Crystal  Space group  Method  Result
Rb2VOF4  Pna21  r2SCAN+U  V magnetic moment 0.73 μ_B; O magnetic moment -0.11 μ_B
CsFePO4·6H2O  P1  r2SCAN+U  Fe magnetic moment 3.52 μ_B
SrMnCuAs2  I-4m2  r2SCAN  Sr magnetic moment 0.04 μ_B; Mn magnetic moment 3.80 μ_B; As magnetic moment -0.08 μ_B
CaMnGe3  P63/mmc  r2SCAN  Mn magnetic moment 2.92 μ_B; Ge magnetic moment -0.07 μ_B